{"compound": "ZnO", "space_group": "F-43m", "system": "ion: O, by: vacancy, directions: 3", "method": "a learned potential (on structures that it relaxed and DFT didn't)", "Em(V_O) for 3D percolation (MLIP) [eV]": 1.43}